DFT results

compound  case  functional  remark  log₁₀ of the reaction probability per gas-surface collision at 300 °C, without blocking by the layer
the reaction CH3CH2I* → CH3CHI* + H* on Ru(0001) precovered with 9.8 O per nm²  1.02 nm² cell  harmonic transition-state theory on optB88-vdW//rev-vdW-DF2  the same calculation in rev-vdW-DF2 missed its lab check on clean surfaces' barriers; the layer rearranges into a higher form than its reference, and a lower one may exist; any barrier to entering the layer is left out  -5.2
MoOCl3(ads) → MoCl3(ads) + O(ads) on Mo(110) at a C2H5 precoverage of 3.6 nm⁻²  1.12 nm² cell  harmonic transition-state theory on rev-vdW-DF2  this method missed its lab check on clean surfaces' barriers; the layer rearranges into a higher form than its reference, and a lower one may exist; only an estimate, as no saddle converged; may be too fast, as any rise to the separated fragments isn't counted  0.0